## ordered Hf₀.₅Zr₀.₅O₂ (No. 7), Oᵢ–Hᵢ complex, polar orthorhombic phase, Hf and Zr in alternate (001) planes, charge -1, at a 3-fold site of O, C1 symmetry, atom: the defect's H, with 1 O and 2 Zr as neighbours
DFT-r2SCAN results
remark: further local modes may be missing
H...O separation to the closest acceptor toward which the O-H bond is directed: 1.61 Å
O···O distance to the nearest acceptor that the O–H bond points toward: 2.39 Å
θ(O-H...O) to the closest acceptor in front of the O-H bond: 134 °

## F on O's site in amorphous In-Ga oxide (In:Ga = 1:1), at an O site originally bonded to Ga at 2.02 Å, In at 2.09 Å, In at 2.17 Å, In at 2.33 Å
DFT-HSE06 results
remark: a learned potential made the glass; not checked against measurements; one site in one model
O vacancy filling energy relative to ½F₂ (q = 0 empty, q = +1 filled, EF at the CBM, negative if exothermic): -3.60 eV
O vacancy filling energy relative to ½F₂ (q = +2 empty, q = +1 filled, EF at the CBM, negative if exothermic): -5.07 eV

## cubic BAs, Cr_B, +1 charge state with 2 unpaired e⁻, excluding scattering by free carriers
r2SCAN + T-matrix and Boltzmann transport results
remark: this method missed its lab check on dopants that give free carriers; leaves out scattering by the defect's spin or reorientation
lattice thermal conductivity κL (300 K, 1e17 defects/cm³): 1410 W/mK
phononic thermal conductivity at room temperature with 1 × 10¹⁸ defects per cubic centimeter: 1140 W/mK
phonon contribution to the thermal conductivity at room temperature with 1 × 10¹⁹ defects per cm³: 478 W/mK
lattice thermal conductivity at room temperature for a defect concentration of 1 × 10²⁰ cm⁻³: 127 W/mK

## ZnO, Pdᵢ
r2SCAN with HSE06 band edges results
remark: a lower state may be missing; less sure for a partly filled d or f shell; a charge may not be stable; an unsure finite-size correction; the host's gap may be too narrow
charge-state transition level (3+/2+) referenced to the VBM: 0.19 eV
charge-state transition level (3+/2+) under the CBM: 2.35 eV

## aqueous-phase oxidation of Ga(OH)₂(H₂O)-AsH₂ (a model cluster for GaAs) with H₂O₂ at the Ga-As bond, 1 further explicit water, etchant at 1 mol/L, multistep oxidation
B3LYP-D4/C-PCM results
remark: this method missed its lab check; B3LYP-D4 and ωB97M-V disagree, so the saddle may be misplaced; the metal has fewer neighbors than in many solids, so may react far more easily than its film; the metal may hold too few waters; ωB97M-V's barriers on metals are below measured ones
ΔG(lower → upper point) at T = 25 °C using the barrier-determining pair from ωB97M-V: 76.2 kJ/mol

## one Mo atom on free-standing pristine monolayer h-BN, at the transition state for passing through
r2SCAN+rVV10 results
vertical distance from the sheet midplane: 0.74 Å
q_Bader(Mo): 1.00 e
Hirshfeld moment on Mo: 0.08 μB
total spin moment M_tot: 0 μB
nearest-neighbor Mo–N distance: 1.94 Å
nearest-neighbor Mo–B distance: 1.98 Å

## gas-phase dissociative ionization e⁻ + Mo(CO)5(CNMe) → Mo(CO)5 + CNMe⁺ + 2 e⁻, CNMe: methyl isocyanide
r2SCAN-D4//ωB97X-D3(BJ) results
remark: not checked against measurements
Eth (thermochemical, 0 K): 12.98 eV

## initially bare NiO(100), after replacing 5.8 O per nm² by 2 Cl each, reaction O(surface) + 2 HCl(g) → 2 Cl(surface) + H2O(g), 1.38 nm² cell
rev-vdW-DF2//r2SCAN+rVV10 results
remark: not checked against measurements; a rebuilt layer, which a real surface needn't reach
mean ΔE_rxn from zero up to this coverage: -1.62 eV
interval-averaged reaction energy (coverage from 2.9/nm² to the current coverage): -1.57 eV

## a-HfO₂ on monolayer MoS₂, O atom (bonded to 1 O at 1.46 Å and 2 Hf at 2.17 to 2.18 Å; 0.0 Å from the defect's centre; 1.8 Å into the amorphous HfO2 from the interface) at an O dangling bond (backed by two Hf) (charge +1; 1.8 Å into the amorphous HfO2 from the interface) in a stack
r2SCAN ΔSCF on HSE06+D3(BJ) geometries results
remark: atoms' shifts narrowly missed their lab check; one small model of the interface
ΔEB(O 1s) relative to the same atom in the defect-free system: 0.98 eV

## gaseous MoSCl2⁻, anion of: dichlorosulfidomolybdenum
ωB97M-V//ωB97X-D3(BJ) results
spin multiplicity of the lowest electronic state: 4

## the reaction W(CO)6(g) + 2 SiH3N(CH3)2(g) → WSi2(s) + 2 HN(CH3)2(g) + 6 CO(g) + 2 H2(g)
ωB97M-V with measured sublimation enthalpies and rev-vdW-DF2's formation energy of the solid results
remark: this method missed its lab check
enthalpy of reaction at 298 K: 1.67 eV

## H-covered Si(001)-2×1, strained by −1.5% in its plane, reaction Ge2H6(g) + H* → GeH3* + GeH4(g) (exchange with a surface group; the molecule's Ge atom gives one of its own H atoms to the leaving group, and takes the surface's) at a surface Si atom, 2.29 nm² cell
ωB97M-V//r2SCAN+rVV10 with a CCSD(T) cluster correction results
remark: not checked against measurements
E_ads of the unreacted molecule (negative = bound): -0.45 eV
overall reaction energy, from separated reactants to separated products: -0.17 eV
pre-desorption reaction energy, from separated reactants to adsorbed products: -0.38 eV
E_des of the gaseous product: 0.20 eV

## β-Si₃N₄ (No. 176), Hᵢ–Si_N complex, charge -1, spin 1/2, on the N site with 3 Si at a mean 1.74 Å, about C1 symmetry, nucleus: Si with 4 N at 1.70 to 1.74 Å, 4.05 Å from the atom with the most spin
DFT-HSE06 results
remark: this charge is never the stable one
site spin magnetisation (Voronoi-cell integration): 0.005 electrons
integrated s spin density inside the atomic PAW sphere: 0.002 electrons
p-projected spin magnetization within the atom's PAW sphere: 0.002 electrons
d-projected spin magnetization within the atom's PAW sphere: 0.001 electrons

## α-quartz SiO2 (P3221), vanadium (V, which isn't a vacancy) on Si's site, charge -1, spin 1, about C2 symmetry, nucleus: O with 1 Si at 1.58 Å and 1 V at 1.86 Å, 1.86 Å from the atom with the most spin, mean of 4 alike
DFT-HSE06 results
isotropic hyperfine parameter a for ¹⁷O: 3.91 MHz
A_dip(¹⁷O) (A∥ = A_iso + 2A_dip): 1.31 MHz
¹⁷O quadrupole coupling constant: -3.18 MHz
EFG asymmetry (Vxx − Vyy)/Vzz: 0.44
site spin magnetisation (Voronoi-cell integration): 0.040 electrons
integrated s spin density inside the atomic PAW sphere: -0.001 electrons

## Ir4 cluster on freestanding monolayer MoS₂ with one in 16 top S atoms missing, energetically preferred flat adsorption geometry
r2SCAN+rVV10 results
shortest Ir-Ir bond length in the cluster: 2.48 Å
d_min(S_surf): 2.18 Å
overall charge state of the cluster from Bader charge analysis: 0.03 e
sum of the Hirshfeld spin moments of the cluster atoms: 1.1 μB
cluster/support interaction energy with the isolated cluster kept at its adsorbed geometry (positive for attraction): 8.78 eV

## the reaction Si2H6* → SiH3SiH2* + H* on Mo(110) precovered with 2.9 (CH3)3CN per nm², 1.75 nm² cell
optB88-vdW//rev-vdW-DF2 results
remark: the same calculation in rev-vdW-DF2 missed its lab check on clean surfaces' barriers; the saddle is mainly another motion than the bond's breaking
apparent activation energy relative to the gas-phase reactant: -0.18 eV

## adsorbed HfI₄ on amorphous HfO₂ at an OH coverage of 6.7 groups per nm², undissociated, 0.84 molecules/nm²
r2SCAN+rVV10 results
remark: one small patch, and a learned potential made the glass
min. d(I–Hf), adsorbate I to surface Hf: 3.34 Å
min. d(Hf–O), adsorbate Hf to surface O: 2.12 Å
shortest donor-H-to-acceptor distance in O-H···I hydrogen bonds from the surface: 2.65 Å
largest change in d(Hf–I) from the free to the adsorbed molecule: 0.237 Å

## Ru(acac)3 adsorbed on 4H-SiC(0001), with one OH on each top Si atom, undissociated, 0.56 molecules/nm²
r2SCAN+rVV10 results
remark: an idealized termination
deformation energy of the surface: 0.06 eV
deformation energy of the adsorbate: 0.07 eV
interaction energy (E_int) of the distorted fragments, adsorbate and surface: -0.84 eV
E_ads,nl (nonlocal dispersion part of the adsorption energy): -0.60 eV

## cubic BP, Siᵢ, neutral, defect concentration 1 × 10²⁰ cm⁻³
HSE06 (partly with r2SCAN force constants) + T-matrix and Boltzmann transport results
remark: the same calculation in r2SCAN missed its lab check; from a small supercell, whose images affect the defect strongly
average phonon-defect scattering rate at 1.5 THz: 0.13 ns⁻¹
average phonon-defect scattering rate at 2 THz: 0.45 ns⁻¹
average phonon-defect scattering rate at 3 THz: 3.2 ns⁻¹
average phonon-defect scattering rate at 4 THz: 22 ns⁻¹
average phonon-defect scattering rate at 6 THz: 180 ns⁻¹
average phonon-defect scattering rate at 8 THz: 160 ns⁻¹

## Ba-substituted polar orthorhombic ZrO₂ with Ba on 3.12% of cation sites and 1.56% of the O sites vacant to compensate it, ε_biax = +2%, (111) film, one Zr₃₁BaO₆₃ SQS, monodomain, axes: 1 long, 3 along P (P = 0 in fluorite)
r2SCAN+rVV10 results
remark: not checked against measurements
piezoelectric coefficient e33: -1.51 C/m²
piezoelectric coefficient e31: -2.41 C/m²
piezoelectric coefficient e32: -2.20 C/m²
piezoelectric coefficient e15: -0.44 C/m²
piezoelectric coefficient e24: 0.62 C/m²

## RuCl₂(CO)₃···SiH₃ pre-reaction complex for gas-phase abstraction leading to RuCl(CO)₃ + SiH₃Cl, calculated as a doublet
PW6B95-D3(BJ)//ωB97X-D3(BJ) results
remark: not checked against measurements
ΔH_298 with respect to the isolated reactants: -109.7 kJ/mol

## TiN(100), starting from the clean surface, with 8.4 N per nm² each exchanged for 2 O, removal of one surface atom as NO(g), 0.71 nm² surface cell
r2SCAN+rVV10 results
remark: not checked against measurements; a rebuilt layer, which a real surface needn't reach; an upper bound
ΔE_removal at the most favorable site found, with any ligands drawn from the surface: 10.26 eV

## sulfur-doped InAs (F-43m) with a dopant concentration of 5.6×10²⁰ atoms/cm³ (3.12% of the arsenic replaced), ordered neutral dopants, r2SCAN+rVV10 lattice parameters of the pristine host, spin-orbit coupling neglected
TASK on r2SCAN geometries results
remark: the same calculation in HSE06 missed its lab check
calculated doping-induced band gap change between the host-like band edges: -0.033 eV

## free-standing 2H-WS₂ monolayer containing Mn_W beside V_S
dielectric-dependent range-separated hybrid r2SCAN results
stable charge state at midgap Fermi level: 0.00 e
largest stable q (signed): 1 e
smallest stable q (signed): -1 e

## P in place of one Ni atom 0.5 Å below the Ni/Si-terminated NiSi(111) surface, axes b < a < c, P relaxes off the site
RPBE on rescaled rev-vdW-DF2 geometries results
remark: the same calculation in rev-vdW-DF2 missed its lab check on pure metals
substitutional formation energy E_f (μ_P from gaseous PH₃ minus 3/2 H₂, μ_Ni from ferromagnetic solid Ni): 0.73 eV
E_seg (vs. equivalent site 4.0 Å deep, negative when this site is preferred): -1.92 eV

## amorphous phase of In-Ga-Zn-O with 3:1:1 cation stoichiometry, Ga atom (bonded to 4 O at 1.81 to 1.87 Å) (the higher in coupling of 2 such), defect-free, melt-quenched sample 3
r2SCAN with semicore states results
remark: such values missed their lab check; a learned potential made the glass
C_Q(⁷¹Ga): 13.7 MHz

## amorphous Ta2O5 with 4.7 OH per nm², reaction SiMe3(NMe2) → SiMe3* + NMe2* (SiMe3(NMe2) = (dimethylamino)trimethylsilane), 1.27 nm² cell
HSE06-D3(BJ)//r2SCAN+rVV10 results
remark: r2SCAN+rVV10 missed its lab check on barriers; one patch of a glass that a learned potential made; the slab has a lower form
transition-state energy relative to the adsorbed state: 0.93 eV
apparent barrier (transition state vs. separated reactants): -0.50 eV

## low-density a-InGaZnO₄ model with ρ = 4.75 g·cm⁻³, O atom (bonded to 1 In, 2 Ga and 1 Zn; 3.12 Å from the defect) at an O vacancy holding one H (charge +1; as H on metal; the missing O was bonded to 1 In, 1 Ga and 2 Zn; nearest metals Zn at 1.7 Å, Zn at 1.9 Å, Ga at 2.2 Å, In at 2.5 Å and Zn at 3.1 Å)
HSE06 on r2SCAN geometries results
remark: such values missed their lab check; a learned potential made the glass
C_Q(¹⁷O): -3.59 MHz

## bare W(110), Mo(CO)6 adsorbed on a full inhibitor layer of trimethylamine (bound by NMe3 → C3H8N* + ½ H2; 3.4 per nm²), less one molecule per cell,, 1.48 nm² cell, gas at 10 Pa
transition-state theory on r2SCAN+rVV10 results
remark: not checked against measurements; with estimated vibrations
log10(equilibrium coverage) of the molecularly adsorbed species at 250 °C, as a fraction of sites and with reactions neglected: -8.9

## gas-phase reaction Al(dmap)I2 → AlI2 + dmap, dmap: 1-dimethylamino-2-propoxide
rev-vdW-DF2//PBE0-D3(BJ) results
remark: not checked against measurements
enthalpy of reaction at 298 K: 497.6 kJ/mol

## an O vacancy near the interface of amorphous Al2O3 on β-Ga2O3(-201), 1.1 Å into the β-Ga2O3 from interface 1
TASK results
remark: one site in one model; shallow levels aren't counted
stable charge with the Fermi level at the VBM of β-Ga2O3: 2 e
stable charge with the Fermi level at the CBM of β-Ga2O3: 0.00 e

## nitrogen-doped SiGe (F-43m) with a dopant concentration of 8.7×10²⁰ atoms/cm³ (3.7% of the germanium replaced), ordered alloy phase, neutral dopant superlattice, r2SCAN cell parameters of the undoped host, 3m symmetry at the dopant, SOC excluded
TASK on r2SCAN geometries results
remark: not checked against measurements; another form is close in energy, and other methods may prefer it
net magnetisation per impurity atom: 1 μB
N magnetic moment: 0.06 μB
mag. moment on the atoms bonded to N: 0.30 μB